SevenNet-l3i5 (machine-learned potential) gives trigonal PtNi$_{3}$HfSi (P3m1, trigonal) a wavenumber of the lowest-lying optical phonon at the Brillouin zone centre (negative if imaginary) of -54.63 cm^-1.